Simulation summary

| compound | space group | theory | remark | Fermi surface area summed over both spins [Å⁻²] | mean Fermi velocity [×10⁵ m/s] | density of states at the Fermi level [states/(eV atom)] |
|---|---|---|---|---|---|---|
| CaAg₂ | Imma, No. 74 | TASK | not checked against measurements | 19.9 | 9.24 | 0.318 |
| Ca2Pt2Cd | Immm | HSE | not checked against measurements | 20.9 | 9.06 | 0.336 |
| Pd2In | Pnma | HSE | not checked against measurements | 23.6 | 8.74 | 0.329 |